Computed values

the reaction Ru(EtCp)(dmpd)* → Ru(cyclo[C(CH2CH3)CCHCHCH])(dmpd)* + H* on Ru(10-15) precovered with 1.2 dmpd per nm² (1.69 nm² cell, dmpd: 2,4-dimethylpentadienyl) was studied in harmonic transition-state theory on RPBE//rev-vdW-DF2 (remark: may be too fast, as any rise to the separated fragments isn't counted; the reactant is unbound in this method, so this means little), where its log10(kf/s⁻¹) at 200 °C equals 10.3, its log10(kf/s⁻¹) at 300 °C equals 10.8 and its log10(kf/s⁻¹) at 400 °C equals 11.1. Within harmonic transition-state theory on rev-vdW-DF2, the reaction AlH3(N(CH3)3)* → AlH2(N(CH3)3)* + H* on Rh(111) precovered with 1.9 acac per nm² (1.57 nm² cell, acac: acetylacetonate) (remark: this method missed its lab check on clean surfaces' barriers; it may split as it lands; may be too fast, as any rise to the separated fragments isn't counted) is found to have a log10(kf/s⁻¹) at 200 °C of 13.0, a log10(kf/s⁻¹) at 300 °C of 13.1 and a log10(kf/s⁻¹) at 400 °C of 13.1. Within harmonic transition-state theory on optB88-vdW//rev-vdW-DF2, the reaction Ir(EtCp)(cod)* → Ir(EtCp)* + cod* on Ir(211) precovered with 7.7 CO per nm² (1.82 nm² cell, cod: 1,5-cyclooctadiene) (remark: the same calculation in rev-vdW-DF2 missed its lab check on clean surfaces' barriers; the path may rise further; only an estimate, as no saddle converged; may be too fast, as any rise to the separated fragments isn't counted) is found to have a log10(kf/s⁻¹) at 200 °C of -23.1, a log10(kf/s⁻¹) at 300 °C of -16.7, a log10(kf/s⁻¹) at 400 °C of -12.1 and a log10 of the reactive sticking probability at 300 °C, assuming no blocking by the layer of -17.8.